Crystal, System, Theory, Shortest bond length Ru-C [Å], Longest bond length Ru-C [Å]
gaseous bis(ethylcyclopentadienyl)ruthenium (Ru(EtCp)2), "Ru atom (bonded to 10 C), isolated, in vacuum", r2SCAN+rVV10, 2.18, 2.19